DFT results

WC run on ReMgSr2Se6 in Fm-3m, #225 finished: DOS within ~0.2 eV of E_F = 0.777 states/eV per atom
PBE run on PtSnSe4, nanosheet finished: electron affinity χ = 4.58 eV
r²SCAN run on GeHfO4 in P63mc, #186, ordering with P3m1 symmetry, 100% of pairs unlike finished: calculated density = 3.464 g cm⁻³, mean nearest-neighbour (NN) spacing = 1.765 angstrom
PET-MAD-S 1.6 (machine-learned potential) run on germanium(II) telluride, nanosheet, -1% in-plane biaxial strain finished: lowest q = 0 optical phonon frequency ν_opt (minus sign if imaginary) = 59.87 cm^-1
PBEsol run on Sc2AsPO8 in I-4m2, #119, under biaxial strain of -1.5% in the (001) plane (remark: doubtful) finished: conduction-band effective mass = 0.90 m_0
RPBE run on ordered GaP0.8Sb0.2 in I-4, #82 finished: hole effective mass (harmonic mean over directions) = 0.198 m_0
GFN1-xTB (tight binding) run on SnSi3C4 in P3m1, +1.5% biaxial strain in the (0001) plane finished: V/N = 12.0 Å³ per atom
r²SCAN run on W3CP2 in R32 finished: V/N = 13.1 Å³ per atom
r²SCAN run on SiGa in F-43m, #216 finished: V/N = 21.9 Å³ per atom
PET-OMat-S (machine-learned potential) run on Cd4MgBaSb4 in P2/m, #10 finished: heat of formation = -0.30 eV/atom
PBE run on ordered CsTa0.5Nb0.5O3 in Fm-3m, #225 (remark: doubtful) finished: hole effective mass (harmonic mean over directions) = 0.570 m_0
PBE run on tetragonal zirconium(IV) oxide, +1% [001] uniaxial strain (remark: doubtful) finished: hole effective mass (harmonic mean over directions) = 1.307 m_0
PBEsol run on Cu2AuAg in Pmm2, +0.5% biaxial strain in the (001) plane finished: strain energy per atom = 0.433 meV atom⁻¹, mean biaxial stress (tension positive) = 1.061 GPa
PBE run on Pd12Fe10VC6 in F-43m, #216 finished: V/N = 11.9 Å³ per atom
PBEsol run on Sn2Si4C5Ge in Cm, #8, +6.75% shear deformation between [010] and [100] finished: DOS within ~0.4 eV of E_F = 0.115 states/eV per atom, strain energy per atom = 16.13 meV atom⁻¹, shear stress = 5.688 GPa
revPBE run on AlBSb2 in P3m1, #156 finished: DOS within ~0.2 eV of E_F = 0.080 states/eV per atom
r2SCAN+rVV10 run on In5BN6 in R3 finished: V/N = 13.4 Å³ per atom
PBE run on NbTiSi2 in Immm, #71, under biaxial strain of +0.5% in the (001) plane finished: V/N = 15.4 Å³ per atom
HSE06 run on scandium sesquioxide in R-3c, #167 finished: theoretical E_g^dir = 6.225 eV; vs lab value: Sc2O3 (Ia-3): band gap 5.9 eV (single crystal)
PBEsol+D3(BJ) run on silicon(IV) bromide in P21/c, #14, P = 1.5 GPa finished: conduction-band effective mass = 0.92 m_0
LDA run on GaInS3 in R32, #155 finished: elastic tensor component C33 = 137.6 GPa, elastic tensor component C44 = 22.08 GPa, Poisson's ratio from the Hill-averaged bulk and shear moduli = 0.355, longitudinal wave velocity of the polycrystalline aggregate = 5.238 km/s, transverse wave speed c_T in a polycrystalline solid = 2.482 km/s, Debye temperature derived from elastic moduli = 308.6 K
PBE run on Co5Fe5V2Dy in Imm2, #44 finished: V/N = 12.6 Å³ per atom
r²SCAN run on AlBNP in P3m1, #156, with the lattice vectors of AlBNAs finished: mean nearest-neighbour (NN) spacing = 1.809 angstrom, average of the 3 shortest interatomic distances from the P site = 2.024 angstrom
GFN1-xTB (tight binding) run on ordered In0.75Ga0.25N in Pm, #6, +3.6% shear deformation between [010] and [100] (remark: without LO-TO splitting) finished: highest-frequency Γ mode without LO–TO splitting = 445 cm^-1